First-principles data

compound  space group  case  functional  remark  result
non-crystalline In-Zn oxide of metal composition In:Zn = 5:1  -  In atom (bonded to 5 O; 3.03 Å from the defect) at an O vacancy holding two H (charge +2; as one H on metal and a hydroxyl; the missing O was bonded to 4 In and 1 Zn; nearest metals Zn at 2.0 Å, In at 2.3 Å, In at 2.6 Å, In at 2.7 Å and In at 2.8 Å)  r2SCAN meta-GGA  such values missed their lab check, which had only other elements; a learned potential made the glass  ¹¹⁵In quadrupolar coupling constant C_Q 331 MHz; asymmetry parameter η of the electric field gradient tensor 0.64
the gas-phase dissociative ionization e⁻ + PPhCl2 → PPhCl⁺ + Cl + 2 e⁻  -  -  r²SCAN-D4//ωB97X-D3(BJ)  not checked against measurements  thermodynamic threshold (T = 0 K) 10.71 eV
CuAu-I ordered InGaAs2  P-4m2  vacancy of In next to interstitial H, In and Ga in alternate (001) planes (the real alloy is mostly random), charge -2, atom: As with 1 H at 1.51 Å, 2 Ga at 2.49 Å and 1 In at 2.64 Å, 1.5 Å from the defect  PBEsol ΔSCF on r²SCAN geometries  such values missed their lab check; one k-point can split like atoms by about 0.3 eV  ΔE$_{B}$(As 3d) relative to the perfect crystal -0.02 eV
amorphous InGaZnO4 of low density (4.75 g/cm³)  -  Ga atom (bonded to 4 O; 3.15 Å from the defect) at interstitial H (charge -1; as H on metal; nearest metals Ga at 1.6 Å, In at 2.9 Å, Zn at 2.9 Å, In at 3.1 Å and Zn at 3.1 Å)  LAK on r²SCAN geometries  such values missed their lab check; a learned potential made the glass; the structure isn't a minimum in HSE06; usually not the lowest form at this charge; includes a lasting rearrangement of the glass  ⁷¹Ga C_Q -20.1 MHz
beta-Si3N4  P63/m  C on Si's site, charge -1, spin 1/2, about C1 symmetry, nucleus: Si with 4 N at 1.72 to 1.77 Å, 3.0 Å from the atom with the most spin  HSE06 hybrid DFT  this charge is never the stable one; the isotropic part lacks core polarization  eigenvalue of A(²⁹Si) closest to zero -71.3 MHz; median-magnitude eigenvalue of A(²⁹Si) -71.4 MHz; largest-magnitude principal value of the ²⁹Si hyperfine tensor -83.8 MHz
wurtzite Zn0.67Mg0.33O with Zr on 4.17% of the cation sites and compensating vacancies on 4.17% of the cation sites  -  stress-free, one quasi-random Zn28Mg16Zr2O48 cell  r²SCAN+rVV10  not checked against measurements  k$_{t}$^2 21.3 %
initially bare Ag(100), after adsorbing 6.0 Br per nm²  -  removal of one surface atom as AgBr(g), 1.33 nm² cell  RPBE//r²SCAN+rVV10  not checked against measurements; an upper bound  minimum removal energy over the sites sampled, any ligands coming from the surface 1.49 eV
reaction of RhH(CO)$_{4}$ with HCl to form RhCl(CO)$_{4}$ and H$_{2}$ in the gas phase  -  -  ωB97X-D3(BJ)  -  entropy of reaction at 298 K and 1 bar -20.4 J/(mol K); zero-point energy correction to the reaction enthalpy -9.6 kJ mol⁻¹